First-principles data

According to r2SCAN+D3(BJ), CaPO3 in R-3 has a hole eff. mass (directional harmonic avg.) of 0.954 m₀ and a median optical transition energy of 7.844 eV.